Computed values

compound  symmetry  system  functional  E$_{surf}$ [J m-2]
orthorhombic Ga$_{2}$Ni$_{3}$Si$_{4}$  Immm  (101) face, nonmagnetic calculation  r²SCAN  1.34
monoclinic La$_{2}$NaSbO$_{6}$  P2$_{1}$/c  (010) face  r²SCAN  1.14